DFT results

According to hybrid DFT (HSE06), CaVO2H (P4/mmm, No. 123) has a net magnetic moment μ of 0.00 μB/atom.
At the hybrid DFT (HSE06) level, Ba2Fe2O5 (P4/mmm, No. 123) (udud magnetic order) shows a net magnetic moment μ of 0.00 μB/atom.
According to DFT (PBEsol), HfFe4Al8 (I4/mmm, No. 139) (7.5 GPa) has a net magnetic moment μ of 0.33 μB/atom.
At the PBEsol+SOC level, scheelite-type SmAsO4 ((001) plane strained biaxially by +1.6%) shows a net magnetic moment μ of 0.83 μB/atom.
According to DFT-LDA, WCo2Al (Fm-3m, No. 225) has a net magnetic moment μ of 0.36 μB/atom.
At the hybrid DFT (HSE06) level, KYCoCl6 (P312, No. 149) shows a net magnetic moment μ of 0.33 μB/atom.
At the PBEsol+SOC level, Co3Si (Pm-3m) (spins ferromagnetic) shows a net magnetic moment μ of 0.26 μB/atom.
At the DFT-LDA level, TiCoCuIr (F-43m, No. 216) shows a net magnetic moment μ of 0.23 μB/atom.
According to DFT (PBEsol), Pd3CoPtNi5 (Pm, No. 6) (at the lattice parameters of Fe3CoPtNi5) has a net magnetic moment μ of 0.61 μB/atom.
According to PBEsol+SOC, Sc3Fe2Co6Ni (R-3m, No. 166) has a net magnetic moment μ of 0.95 μB/atom.
At the HISS level, MnFeCo2Pd6 (P21/m, No. 11) (at the lattice parameters of MnFeCo2Ni6) shows a net magnetic moment μ of 1.31 μB/atom.
According to DFT (r2SCAN), Na2VS2F (C2/m, No. 12) (sheared by +3.38% between the [010] and [100] axes) has a net magnetic moment μ of 0.00 μB/atom.
At the r2SCAN+D3(BJ) level, α-O (C2/m, No. 12) (1.5 GPa) shows a net magnetic moment μ of 1.00 μB/atom.
According to LDA (VWN), hcp Ni (P63/mmc) (-2% biaxial strain in the (10-10) plane) has a net magnetic moment μ of 0.59 μB/atom. Experiment gives unstrained Ni (fcc, Fm-3m) a saturation moment per atom of 0.61 μB (0 K).
According to hybrid DFT (HSE06), SrIrPdO6 (P312, No. 149) has a net magnetic moment μ of 0.33 μB/atom.
According to BEEF-vdW, Mn2Mo2Cr3Ru (Pmmm, No. 47) (remark: doubtful) has a net magnetic moment μ of 0.42 μB/atom.